Task: estimate the GGA-PBE result for orthorhombic CuH2AsO4 (Pna2_1, orthorhombic).
Answer: lattice constant a 7.155 Å, lattice constant b 8.188 Å and lattice constant c 7.088 Å

Task: estimate the GGA-PBEsol result for B substituting for C in Nb5C2N3 (P-6m2) (1 in 8).
Answer: lattice constant a 2.978 Å, lattice constant c 14.27 Å, mean distance from the doped site to its 6 nearest neighbours 2.257 Å and change in volume per atom 0.562 %

In the lab, SiC (F-43m) shows a = 4.348 Å (cubic) and a density of 3.19 g/cm³ (β, polycrystal, CVD, 99.4% dense, 0.05 um grains).
Task: estimate the GGA-PBEsol result for 3C-carborundum.
Answer: lattice constant a 4.359 Å, density 3.215 g/cm³, mean distance to the nearest neighbour 1.888 Å and mean distance from C to its 4 nearest neighbours 1.888 Å

Task: estimate the r²SCAN result for Ge incorporated on the Ga sublattice in trigonal SrGaAl2As (P3m1, trigonal) (site fraction 1/6).
Answer: lattice constant a 4.250 Å, lattice constant c 7.457 Å, mean distance from the doped site to its 4 nearest neighbours 2.537 Å and change in volume per atom -0.349 %

Task: estimate the GGA-PBEsol result for B incorporated on the Si sublattice (site 2 of 5) in orthorhombic GeSi5 (Pmma, orthorhombic) (site fraction 1/40).
Answer: lattice constant a 3.848 Å, lattice constant b 3.840 Å, lattice constant c 16.38 Å, mean distance from the doped site to its 4 nearest neighbours 2.094 Å and change in volume per atom -1.851 %

Q: What does DFT-LDA give for Cl incorporated on the S sublattice (site 1 of 3) in rhombohedral zinc monosulfide (R3m, rhombohedral) (site fraction 1/12)?
A: The lattice constant a is 3.771 Å, the lattice constant c is 27.64 Å, the mean distance from the doped site to its 4 nearest neighbours is 2.477 Å and the change in volume per atom is 2.322 %.

Q: What does GGA-PBEsol give for W incorporated on the Ti sublattice (site 1 of 2) in rhombohedral Ti2NbTa2C5 (R3m, rhombohedral) (W doping level: 25%)?
A: The lattice constant a is 3.110 Å, the lattice constant c is 37.98 Å, the mean distance from the doped site to its 6 nearest neighbours is 2.178 Å and the change in volume per atom is 0.271 %.

Q: What does GGA-PBE give for Pb incorporated on the Bi sublattice in monoclinic bismuth antimonide (P2_1/m, monoclinic) (Pb doping level: 6.25%)?
A: The lattice constant a is 4.825 Å, the lattice constant b is 4.458 Å, the lattice constant c is 6.478 Å, the mean distance from the doped site to its 6 nearest neighbours is 3.288 Å and the change in volume per atom is -0.244 %.

Q: What does r²SCAN give for P incorporated on the S sublattice in tetragonal Cd2SSe (P-4m2, tetragonal) (site fraction 1/8)?
A: The lattice constant a is 4.247 Å, the lattice constant c is 5.999 Å, the mean distance from the doped site to its 4 nearest neighbours is 2.505 Å and the change in volume per atom is -0.032 %.

Q: What does GGA-PBEsol give for a (001)-oriented slab of tin(IV) oxide (slab thickness of about 8 Å)?
A: The lattice constant a is 6.747 Å, the lattice constant b is 6.747 Å, the mean distance to the nearest neighbour is 2.009 Å and the height between the outermost atoms is 6.667 Å.

Task: estimate the r²SCAN result for orthorhombic GeSi2 (Imm2, orthorhombic).
Answer: lattice constant a 3.899 Å, lattice constant b 11.68 Å and lattice constant c 5.503 Å

Q: What does GGA-PBE give for trigonal GeSiC (P3m1, trigonal)?
A: The lattice constant a is 3.353 Å, the lattice constant c is 8.819 Å, the density is 4.361 g/cm³, the mean distance to the nearest neighbour is 1.981 Å and the shortest distance between two atoms is 1.912 Å.